When BaSrZrTiO6 in Pmm2, No. 25 is calculated with rigid-ion Morse (force field) (remark: doubtful), the bulk modulus B_0 is 172 GPa. When SnGeSi2O8 in C2 is calculated with DFT (PBE), the bulk modulus B_0 is 16 GPa. We ran MEAM (force field) on MnFe2 in P-3m1, No. 164 and found that its bulk modulus B_0 is 155 GPa. We ran DFT (r2SCAN) on rock-salt SnAs and found that its bulk modulus B_0 is 72 GPa. When Li2MgBi in P4/mmm, No. 123 is calculated with PET-OMat-S (machine-learned potential), the bulk modulus B_0 is 31 GPa. We ran DFT (LDA) on Li4BrCl3 in Pm-3m, No. 221 and found that its bulk modulus B_0 is 38 GPa. When PtPdSi2 in Pmn21 is calculated with PET-OMat-S (machine-learned potential), the bulk modulus B_0 is 158 GPa. We ran PET-OMat-S (machine-learned potential) on As2FeAlO6 in R3m, No. 160 and found that its bulk modulus B_0 is 90 GPa. We ran PET-OMat-S (machine-learned potential) on Hf3Si3N8 in R3, No. 146 and found that its bulk modulus B_0 is 161 GPa. We ran vdW-DF on Zn3CdO4 in P-43m (remark: doubtful: the result may have an error that comes from the set-up or the analysis) and found that its bulk modulus B_0 is 94 GPa. We ran DFT (PBE) on MgZnGe2O6 in R3, No. 146 and found that its bulk modulus B_0 is 162 GPa. When Ti2NbN3 in Pmmm, No. 47 is calculated with PET-OMat-S (machine-learned potential), the bulk modulus B_0 is 274 GPa.